Simulation summary

- Ta2Te3 in No. 11, nanosheet, 2L: DFT-LDA density of states within about 0.2 eV of the Fermi energy 0.369 states/eV per atom
- Ag4CuIn in No. 123: r2SCAN+D3(BJ) density of states within about 0.2 eV of the Fermi energy 0.270 states/eV per atom
- Pt5Pd3 in No. 123: BEEF-vdW density of states within about 0.2 eV of the Fermi energy 1.924 states/eV per atom
- RhPt4Al5 in No. 83: r2SCAN+SOC density of states within about 0.2 eV of the Fermi energy 0.333 states/eV per atom
- NiRhF6 in No. 149: GGA-PBEsol density of states within about 0.2 eV of the Fermi energy 0.843 states/eV per atom, spin polarization P close to the Fermi level -59.76 %, Hill-averaged shear modulus GH 43.21 GPa, E_VRH 109.1 GPa, elastic stiffness constant C11 116.7 GPa, elastic stiffness constant C12 45.33 GPa
- SrGa2Si2 in No. 164: MS-PBEl density of states within about 0.2 eV of the Fermi energy 0.154 states/eV per atom
- IrPd5 in P-6m2, (11-20) surface, 4.1 Å film: r2SCAN meta-GGA density of states within about 0.2 eV of the Fermi energy 1.706 states/eV per atom
- ScHfRhCo in No. 216, (110) face, d_slab = 8.9 Å: HISS density of states within about 0.2 eV of the Fermi energy 0.394 states/eV per atom, spin polarization P close to the Fermi level 3.12 %, largest local spin magnetic moment μ_spin 1.768 μ_B
- WMoGe4 in No. 123: r2SCAN+SOC density of states within about 0.2 eV of the Fermi energy 0.197 states/eV per atom
- SrNi2Ga2, (001) film, about 9 Å thick (on the ordered crystal's own axes), with Rh for the outermost Ni: HSE06 hybrid DFT (remark: doubtful) density of states within about 0.2 eV of the Fermi energy 0.463 states/eV per atom
- Nb8Ir in No. 139: r2SCAN+SOC density of states within about 0.2 eV of the Fermi energy 0.813 states/eV per atom
- Ti2Sn in No. 194, (10-10) face, d_slab = 4.1 Å: GGA-PBEsol (remark: doubtful) density of states within about 0.2 eV of the Fermi energy 2.038 states/eV per atom
- ZrAg2In in No. 99, (110) face, d_slab = 9.0 Å: GGA-PBEsol density of states within about 0.2 eV of the Fermi energy 0.777 states/eV per atom
- Co2PdSi2 in No. 127: GGA-PBEsol density of states within about 0.2 eV of the Fermi energy 0.545 states/eV per atom, Hill-averaged shear modulus GH 96.22 GPa, E_VRH 253.4 GPa, elastic stiffness constant C11 369.5 GPa, elastic stiffness constant C12 184.1 GPa, elastic stiffness constant C13 138.3 GPa
- Y3Ir in No. 62, (010) face, d_slab = 4.6 Å: GGA-PBEsol density of states within about 0.2 eV of the Fermi energy 0.693 states/eV per atom
- YTi2Ir2 in No. 139, (100) face, d_slab = 6.3 Å: GGA-PBEsol density of states within about 0.2 eV of the Fermi energy 1.181 states/eV per atom